DFT results

Formula; Space group; Functional; Remark; Result
GdPtSi; I4₁md; DFT-r2SCAN; metallic, and in good metals electrons carry most of the heat; "B/G 2.91; speed of longitudinal sound waves 4.26 km/s; transverse acoustic velocity 2.07 km/s; average sound speed v_avg 2.32 km/s; Debye temperature θ_D 253 K; κ_min 0.63 W/m-K"
Cu₄Au₃Al; Immm; DFT-r2SCAN; -; formation energy -0.14 eV per atom
Ca₃Ag₈Zn₃; Immm; DFT-r2SCAN; -; "average Bader volume of Ca 14.8 Å³; average Bader volume of Ag 23.8 Å³; average Bader volume of Zn 17.8 Å³"
Ti₂FePt₂CuAl₂; P-4m2; DFT-r2SCAN; -; "log-log slope of magnetic moment versus volume 1.55; K 178 GPa"
Na3AcBi2S6; C2/m; r2SCAN+rVV10; -; energy separation between the two highest valence bands 0.04 eV
La₄Rh₂Pd₅; P2/m; DFT-r2SCAN; -; "per-atom electron population of the occupied La(5d) states 2.0; mean energy of the filled lanthanum 5d states measured from the Fermi level -2.61 eV; per-atom electron population of the occupied La(4f) states 0.2; mean energy of the filled lanthanum 4f states measured from the Fermi level -2.18 eV; per-atom electron population of the occupied Rh(4d) states 8.4; mean energy of the filled rhodium 4d states measured from the Fermi level -2.19 eV"
filled skutterudite SrRu₄As₁₂; -; DFT-r2SCAN; -; "second-order elastic constant C11 243 GPa; second-order elastic constant C12 76.6 GPa; second-order elastic constant C44 74.8 GPa"
Ca₂LaCu₂GaO₇; P1; r2SCAN shifted to the HSE06 gap; -; "refractive index extrapolated to infinite wavelength 2.16; high-frequency relative permittivity 4.66; 589 nm refractive index 2.30; optical birefringence (λ → ∞) 0.348; 589 nm birefringence 0.493; absorption threshold for vertical transitions at α = 1 μm⁻¹ 3.06 eV"
TbDy2YN4; P2/m; DFT-HSE06; 4f levels left out; computed bandgap 0.89 eV
Sr2RhAu; Amm2; DFT-r2SCAN; -; "real permittivity ε′ at 633 nm 0.48; imaginary relative permittivity (2nk) at 633 nm 17"
Pd₅Al; Pnma; DFT-r2SCAN; -; "NN Pd–Al separation 2.54 Å; shortest Pd–Pd distance 2.69 Å"
Sc₂GaAl₂; P4/mbm; DFT-r2SCAN; -; "shortest Al–Al distance 2.55 Å; NN Ga–Al separation 2.58 Å; NN Sc–Al separation 2.86 Å"